[r²SCAN] amorphous phase of In-Ga-Zn-O with 5:1:3 cation stoichiometry, O atom (bonded to 3 In and 1 Ga; 2.88 Å from the defect) at an O vacancy (charge +2; the missing O was bonded to 3 In and 1 Zn; nearest metals In at 2.3 Å, In at 2.7 Å, Zn at 2.7 Å, In at 2.8 Å and In at 3.4 Å) (remark: such values missed their lab check; a learned potential made the glass; includes a lasting rearrangement of the glass): ¹⁷O NMR quadrupolar coupling parameter C_Q = -4.48 MHz, asymmetry parameter of the nuclear quadrupole interaction = 0.51
[LAK on r2SCAN geometries] amorphous indium zinc oxide with an atomic In:Zn ratio of 1:1, O atom (of a hydroxyl; neighbours Zn at 2.01 Å (which has 4 O), In at 2.15 Å (5 O), In at 2.23 Å (7 O); H at 0.997 Å; 1.0 Å from the defect) at interstitial H (charge -1; as a hydroxyl; nearest metals Zn at 2.4 Å, Zn at 2.5 Å, In at 2.5 Å, In at 2.6 Å and In at 2.7 Å) (remark: such values missed their lab check; a learned potential made the glass; it may ionize in a larger cell; metals trap two of the electrons, and in HSE06 such forms are almost never as stable as charge +1; includes a lasting rearrangement of the glass): ¹⁷O NMR quadrupolar coupling parameter C_Q = -4.33 MHz, asymmetry parameter of the nuclear quadrupole interaction = 0.47
[r²SCAN] amorphous gallium zinc oxide with an atomic Ga:Zn ratio of 1:5, O atom (neighbours Ga at 1.90 Å (which has 3 O), Zn at 2.00 Å (4 O), Zn at 2.00 Å (4 O), Zn at 2.03 Å (4 O); 2.86 Å from the defect) at an O vacancy holding one H (charge -1; as H on metal; the missing O was bonded to 1 Ga and 2 Zn; nearest metals Zn at 1.8 Å, Zn at 2.1 Å, Zn at 2.7 Å, Zn at 2.7 Å and Ga at 2.9 Å) (remark: such values missed their lab check; a learned potential made the glass; metals trap two of the electrons, and in HSE06 such forms are almost never as stable as charge +1): ¹⁷O NMR quadrupolar coupling parameter C_Q = -2.85 MHz, asymmetry parameter of the nuclear quadrupole interaction = 0.55
[r²SCAN] InGaZnO4 in a low-density amorphous state at 4.75 g/cm³, O atom (neighbours Zn at 1.90 Å (which has 4 O), In at 2.07 Å (4 O), In at 2.15 Å (5 O); 2.91 Å from the defect) at an O vacancy holding two H (charge 0; as two H on metals; the missing O was bonded to 2 In and 1 Ga; nearest metals Ga at 1.9 Å, In at 2.3 Å, In at 2.3 Å, In at 3.5 Å and Zn at 4.0 Å) (remark: such values missed their lab check; a learned potential made the glass): ¹⁷O NMR quadrupolar coupling parameter C_Q = 4.83 MHz, asymmetry parameter of the nuclear quadrupole interaction = 0.80
[HSE06 on r2SCAN geometries] amorphous In-Ga-Zn oxide (In:Ga:Zn = 5:1:6), O atom (bonded to 4 Zn at 1.95 to 2.10 Å), defect-free, quenched sample 3 (remark: such values missed their lab check; a learned potential made the glass): ¹⁷O NMR quadrupolar coupling parameter C_Q = 1.39 MHz
[r²SCAN] amorphous indium gallium oxide with an atomic In:Ga ratio of 3:1, O atom (bonded to 3 In at 2.10 to 2.16 Å), defect-free, quenched sample 1 (remark: such values missed their lab check; a learned potential made the glass): ¹⁷O NMR quadrupolar coupling parameter C_Q = 5.18 MHz, asymmetry parameter of the nuclear quadrupole interaction = 0.43
[HSE06 on r2SCAN geometries] amorphous indium gallium oxide with an atomic In:Ga ratio of 1:1, O atom (bonded to 2 In and 1 Ga; 2.60 Å from the defect) at interstitial H (charge -1; as H on metal; nearest metals Ga at 1.6 Å, In at 1.8 Å, Ga at 3.3 Å, In at 3.3 Å and In at 3.5 Å) (remark: such values missed their lab check; a learned potential made the glass; usually not the lowest form at this charge; includes a lasting rearrangement of the glass): ¹⁷O NMR quadrupolar coupling parameter C_Q = 6.23 MHz
[LAK on r2SCAN geometries] amorphous Ga-Zn oxide (Ga:Zn = 2:1), O atom (bonded to 2 Ga and 2 Zn; to 2 Ga and 1 Zn without the defect; 3.72 Å from the defect) at interstitial H (charge +1; as a hydroxyl; nearest metals Zn at 2.3 Å, Ga at 2.4 Å, Zn at 2.6 Å, Zn at 2.8 Å and Ga at 3.1 Å) (remark: such values missed their lab check; a learned potential made the glass): ¹⁷O NMR quadrupolar coupling parameter C_Q = -3.85 MHz
[LAK on r2SCAN geometries] amorphous phase of In-Ga-Zn-O with 1:3:2 cation stoichiometry, O atom (bonded to 2 Ga and 1 Zn at 1.85 to 1.98 Å) (the lower in coupling of 2 such), defect-free, quenched sample 1 (remark: such values missed their lab check; a learned potential made the glass): ¹⁷O NMR quadrupolar coupling parameter C_Q = 3.98 MHz
[LAK on r2SCAN geometries] amorphous phase of In-Ga-Zn-O with 4:2:3 cation stoichiometry, O atom (bonded to 2 In and 1 Zn; 2.84 Å from the defect) at an O vacancy (charge 0; the missing O was bonded to 2 In and 2 Zn; nearest metals In at 1.7 Å, In at 2.2 Å, Zn at 2.2 Å, Zn at 2.6 Å and In at 3.4 Å) (remark: such values missed their lab check; a learned potential made the glass): ¹⁷O NMR quadrupolar coupling parameter C_Q = 5.87 MHz
[LAK on r2SCAN geometries] glassy In2O3, O atom (bonded to 4 In; 2.92 Å from the defect) at an O vacancy holding one H (charge +1; as H on metal; the missing O was bonded to 3 In; nearest metals In at 1.9 Å, In at 2.0 Å, In at 2.9 Å, In at 3.6 Å and In at 3.7 Å) (remark: such values missed their lab check; a learned potential made the glass): ¹⁷O NMR quadrupolar coupling parameter C_Q = -2.83 MHz
[HSE06 on r2SCAN geometries] amorphous phase of In-Ga-Zn-O with 2:2:1 cation stoichiometry, O atom (bonded to 2 In and 1 Ga; 3.47 Å from the defect) at interstitial H (charge -1; as H on metal; nearest metals In at 1.7 Å, In at 3.1 Å, In at 3.2 Å, Ga at 3.4 Å and Ga at 3.5 Å) (remark: such values missed their lab check; a learned potential made the glass; usually not the lowest form at this charge; includes a lasting rearrangement of the glass): ¹⁷O NMR quadrupolar coupling parameter C_Q = 5.56 MHz
[HSE06 on r2SCAN geometries] amorphous phase of In-Ga-Zn-O with 3:1:1 cation stoichiometry, O atom (bonded to 2 In and 2 Ga; 2.96 Å from the defect) at interstitial H (charge -1; as a hydroxyl; nearest metals Ga at 2.5 Å, In at 2.7 Å, In at 3.0 Å, In at 3.0 Å and In at 3.3 Å) (remark: such values missed their lab check; a learned potential made the glass; it may ionize in a larger cell; metals trap two of the electrons, and in HSE06 such forms are almost never as stable as charge +1; includes a lasting rearrangement of the glass): ¹⁷O NMR quadrupolar coupling parameter C_Q = 3.47 MHz
[LAK on r2SCAN geometries] amorphous In-Ga-Zn oxide (In:Ga:Zn = 1:1:2), O atom (bonded to 3 In at 2.03 to 2.13 Å), defect-free, quenched sample 1 (remark: such values missed their lab check; a learned potential made the glass): ¹⁷O NMR quadrupolar coupling parameter C_Q = 5.35 MHz
[LAK on r2SCAN geometries] amorphous phase of In-Ga-Zn-O with 3:1:2 cation stoichiometry, O atom (bonded to 4 Zn; 3.00 Å from the defect) at interstitial H (charge -1; as a hydroxyl; nearest metals Zn at 2.4 Å, Zn at 2.4 Å, Zn at 2.5 Å, In at 2.8 Å and In at 2.9 Å) (remark: such values missed their lab check; a learned potential made the glass; metals trap two of the electrons, and in HSE06 such forms are almost never as stable as charge +1): ¹⁷O NMR quadrupolar coupling parameter C_Q = -1.41 MHz
[r2SCAN with semicore states] amorphous gallium zinc oxide with an atomic Ga:Zn ratio of 5:1, O atom (bonded to 2 Ga and 2 Zn at 1.87 to 2.47 Å), defect-free, quenched sample 1 (remark: such values missed their lab check; a learned potential made the glass): ¹⁷O NMR quadrupolar coupling parameter C_Q = -4.62 MHz
[r²SCAN] amorphous phase of In-Ga-Zn-O with 1:1:4 cation stoichiometry, O atom (bonded to 1 Ga and 2 Zn; 1.73 Å from the defect) at interstitial H (charge -1; as a hydroxyl; nearest metals Zn at 2.5 Å, Zn at 2.5 Å, Zn at 2.5 Å, Zn at 2.6 Å and Zn at 3.1 Å) (remark: such values missed their lab check; a learned potential made the glass; metals trap two of the electrons, and in HSE06 such forms are almost never as stable as charge +1): ¹⁷O NMR quadrupolar coupling parameter C_Q = 2.38 MHz, asymmetry parameter of the nuclear quadrupole interaction = 0.14
[r²SCAN] amorphous Ga2O3, O atom (bonded to 3 Ga at 1.85 to 1.90 Å) (the lower in coupling of 2 such), defect-free, quenched sample 3 (remark: such values missed their lab check; a learned potential made the glass): ¹⁷O NMR quadrupolar coupling parameter C_Q = 4.50 MHz, asymmetry parameter of the nuclear quadrupole interaction = 0.25
[r²SCAN] amorphous phase of In-Ga-Zn-O with 2:1:1 cation stoichiometry, O atom (bonded to 1 In, 1 Ga and 1 Zn; to 2 In, 1 Ga and 1 Zn without the defect; 3.09 Å from the defect) at interstitial H (charge -1; as H on metal; nearest metals Zn at 1.7 Å, In at 1.9 Å, In at 2.6 Å, Zn at 2.7 Å and In at 3.0 Å) (remark: such values missed their lab check; a learned potential made the glass; usually not the lowest form at this charge): ¹⁷O NMR quadrupolar coupling parameter C_Q = 3.77 MHz, asymmetry parameter of the nuclear quadrupole interaction = 0.87
[HSE06 on r2SCAN geometries] amorphous gallium zinc oxide with an atomic Ga:Zn ratio of 1:2, O atom (bonded to 1 Ga and 3 Zn; 3.73 Å from the defect) at interstitial H (charge -1; as a hydroxyl; nearest metals Zn at 2.4 Å, Ga at 2.4 Å, Zn at 2.4 Å, Zn at 2.7 Å and Zn at 2.7 Å) (remark: such values missed their lab check; a learned potential made the glass; metals trap two of the electrons, and in HSE06 such forms are almost never as stable as charge +1; the sign means little, as η is near 1): ¹⁷O NMR quadrupolar coupling parameter C_Q = -2.60 MHz
[r2SCAN with semicore states] amorphous phase of In-Ga-Zn-O with 4:1:1 cation stoichiometry, O atom (bonded to 4 In and 1 Zn at 2.02 to 2.46 Å), defect-free, quenched sample 3 (remark: such values missed their lab check; a learned potential made the glass; the sign means little, as η is near 1): ¹⁷O NMR quadrupolar coupling parameter C_Q = 0.87 MHz
[r2SCAN with semicore states] amorphous gallium zinc oxide with an atomic Ga:Zn ratio of 1:1, O atom (bonded to 4 Zn at 1.90 to 2.01 Å), defect-free, quenched sample 1 (remark: such values missed their lab check; a learned potential made the glass): ¹⁷O NMR quadrupolar coupling parameter C_Q = -1.42 MHz